DFT results

AgZnInSe3 in C2221, temperature: 300 by r2SCAN+rVV10 -> lattice thermal conductivity along c at 300 K by the Boltzmann equation in r2SCAN 1.01 W/(m K)
orthorhombic Mg4Te3Se in Pmm2, no. 25, temperature: 300 by r2SCAN+rVV10 -> lattice thermal conductivity along c at 300 K by the Boltzmann equation in r2SCAN 9.51 W/(m K)
HfSnO4 in P2/c, temperature: 300, grain: 20 by r2SCAN meta-GGA -> lattice thermal conductivity along c at 300 K by the Boltzmann equation in r2SCAN 18.41 W/(m K)
orthorhombic Cu2SrGeSe4 in Ama2, no. 40 by r2SCAN meta-GGA -> lattice thermal conductivity along c at 300 K by the Boltzmann equation in r2SCAN 1.49 W/(m K)
orthorhombic CdCu2SiSe2S2 in Pmn2_1, no. 31, temperature: 300 by r2SCAN meta-GGA -> lattice thermal conductivity along c at 300 K by the Boltzmann equation in r2SCAN 3.20 W/(m K)
tetragonal zirconia (ZrO2) in P4_2/nmc, no. 137, temperature: 300 by r2SCAN meta-GGA -> lattice thermal conductivity along c at 300 K by the Boltzmann equation in r2SCAN 4.28 W/(m K); vs experimental value: thermal conductivity = 2.3 W/(m K) (TZP ceramic)
tetragonal Zn2GeSe4 in I-4, no. 82, temperature: 300, grain: 20 by r2SCAN meta-GGA -> lattice thermal conductivity along c at 300 K by the Boltzmann equation in r2SCAN 6.45 W/(m K)
monoclinic ScYSiO5 in C2/c, no. 15, temperature: 300 by r2SCAN meta-GGA -> lattice thermal conductivity along c at 300 K by the Boltzmann equation in r2SCAN 4.19 W/(m K)
CuAlTe2 in I-42d, temperature: 300 by r2SCAN meta-GGA -> lattice thermal conductivity along c at 300 K by the Boltzmann equation in r2SCAN 9.68 W/(m K); vs experimental value: thermal conductivity = 0.0325 W/(cm K), or 3.25 W/(m K) (chalcopyrite)
Ba2SrTi2O7 in Fmm2, temperature: 300 by r2SCAN meta-GGA -> lattice thermal conductivity along c at 300 K by the Boltzmann equation in r2SCAN 4.75 W/(m K)
CuAlSnS4 in P4122, temperature: 300 by r2SCAN+rVV10 -> lattice thermal conductivity along c at 300 K by the Boltzmann equation in r2SCAN 6.69 W/(m K)
MgAl2SiN4 in Pmn21, temperature: 300 by r2SCAN+rVV10 -> lattice thermal conductivity along c at 300 K by the Boltzmann equation in r2SCAN 109.76 W/(m K)